| Formula | Case | Theory | Remark | Result |
|---|---|---|---|---|
| amorphous In-Ga-Zn-O (In:Ga:Zn = 2:3:1) | Zn atom (bonded to 5 O; 3.92 Å from the defect) at an O vacancy with one H 6.0 Å away (charge -1; as H on metal; the missing O was bonded to 1 In and 2 Ga; the metals nearest to the vacant site are In at 2.0 Å, Zn at 2.3 Å, Ga at 2.5 Å, Ga at 3.0 Å and In at 3.1 Å) | HSE06 on r2SCAN geometries | such values missed their lab check; a learned potential made the glass; it may ionize in a larger cell; metals trap two of the electrons, and in HSE06 such forms are almost never as stable as charge +1; the sign means little, as η is near 1 | QCC C_Q for Zn-67 -25.3 MHz |
| amorphous In-Ga-Zn-O (In:Ga:Zn = 2:1:3) | Zn atom (neighbours O at 1.93, 1.94, 1.98 and 2.43 Å; nearest metal Zn at 2.92 Å; 3.85 Å from the defect) at an O vacancy (charge +2; the missing O was bonded to 3 In and 1 Zn; nearest metals Zn at 2.1 Å, In at 2.2 Å, In at 2.4 Å, In at 2.6 Å and In at 3.5 Å) | LAK on r2SCAN geometries | such values missed their lab check; a learned potential made the glass; includes a lasting rearrangement of the glass | QCC C_Q for Zn-67 41.0 MHz; electric-field-gradient (EFG) asymmetry η 0.16 |
| amorphous indium zinc oxide with an atomic In:Zn ratio of 1:2 | Zn atom (bonded to 4 O at 1.92 to 2.06 Å), undefected host, quenched structure no. 5 | r2SCAN meta-GGA | such values missed their lab check; a learned potential made the glass | QCC C_Q for Zn-67 21.2 MHz; electric-field-gradient (EFG) asymmetry η 0.55 |
| amorphous gallium zinc oxide with an atomic Ga:Zn ratio of 1:1 | Zn atom (neighbours O at 2.07, 2.10, 2.10 and 2.27 Å; H at 1.66 Å; nearest metal Ga at 3.04 Å; 1.66 Å from the defect) at interstitial H (charge -1; as H on metal; nearest metals Zn at 1.7 Å, Zn at 1.7 Å, Ga at 3.1 Å, Ga at 3.2 Å and Ga at 3.4 Å) | r2SCAN meta-GGA | such values missed their lab check; a learned potential made the glass; usually not the lowest form at this charge | QCC C_Q for Zn-67 -12.5 MHz; electric-field-gradient (EFG) asymmetry η 0.40 |
| amorphous gallium zinc oxide with an atomic Ga:Zn ratio of 1:5 | Zn atom (bonded to 4 O at 1.93 to 2.00 Å), undefected host, quenched structure no. 4 | HSE06 on r2SCAN geometries | such values missed their lab check; a learned potential made the glass | QCC C_Q for Zn-67 -16.8 MHz |
| amorphous indium zinc oxide with an atomic In:Zn ratio of 1:5 | Zn atom (bonded to 4 O at 1.92 to 1.98 Å) (the higher in coupling of 2 such), undefected host, quenched structure no. 3 | HSE06 on r2SCAN geometries | such values missed their lab check; a learned potential made the glass | QCC C_Q for Zn-67 13.6 MHz |
| amorphous Ga-Zn oxide (Ga:Zn = 1:2) | Zn atom (bonded to 5 O; to 4 O without the defect; 3.69 Å from the defect) at an O vacancy (charge 0; the missing O was bonded to 3 Ga; nearest metals Ga at 1.4 Å, Ga at 1.7 Å, Ga at 2.4 Å, Zn at 3.4 Å and Zn at 3.7 Å) | LAK on r2SCAN geometries | such values missed their lab check; a learned potential made the glass; includes a lasting rearrangement of the glass | QCC C_Q for Zn-67 -15.6 MHz |
| amorphous In-Ga-Zn-O (In:Ga:Zn = 1:3:6) | Zn atom (bonded to 4 O; 2.60 Å from the defect) at an O vacancy with one H 2.9 Å away (charge -1; as H on metal; the missing O was bonded to 1 Ga and 3 Zn; the metals nearest to the vacant site are Zn at 1.7 Å, Ga at 1.7 Å, Zn at 1.7 Å, Zn at 2.6 Å and Zn at 2.9 Å) | LAK on r2SCAN geometries | such values missed their lab check; a learned potential made the glass; metals trap two of the electrons, and in HSE06 such forms are almost never as stable as charge +1 | QCC C_Q for Zn-67 27.4 MHz |
| amorphous gallium zinc oxide with an atomic Ga:Zn ratio of 2:1 | Zn atom (bonded to 4 O at 1.91 to 2.09 Å) (the higher in coupling of 2 such), undefected host, quenched structure no. 3 | r2SCAN meta-GGA | such values missed their lab check; a learned potential made the glass | QCC C_Q for Zn-67 24.9 MHz; electric-field-gradient (EFG) asymmetry η 0.58 |